According to r2SCAN ΔSCF on r2SCAN+rVV10 geometries, an F atom (bonded to Ta, and to Ru of the surface; one of 2 alike) of intact adsorbed TaF5 on bare RuAl(110) (coverage 1.00 per nm²) (remark: not checked against measurements) has a ΔE_B(F 1s) + Φ(adsorbate-free surface), relative to the average over 5 F bonded to Ta in gaseous TaF₅ of -4.01 eV, an initial-state part of the F 1s shift (relative to F bonded to Ta in gaseous TaF5, a mean over 5 such atoms, after adding the adsorbate-free surface's work function) of -0.80 eV and a final-state (screening) part of the F 1s shift (relative to F bonded to Ta in gaseous TaF5, a mean over 5 such atoms, after adding the adsorbate-free surface's work function) of -3.21 eV. At the hybrid DFT (HSE06) level, a near-interface Ga dangling bond (three N neighbours) with an extra H, Si₃N₄ on polar-face GaN (0.6 Å into the GaN from interface 1, the Ga face, (0001), of GaN against Si3N4) (remark: one site in one model; a lower structure may be missing; a form with H as a separate proton is probably lower; not checked against measurements) shows a binding energy of H relative to a free H atom (positive if bound), charge state 0 before and after binding of 3.32 eV and an E_bind(H) (relative to the isolated atom, ε_F at the VBM of GaN, positive if exothermic) of 0.77 eV.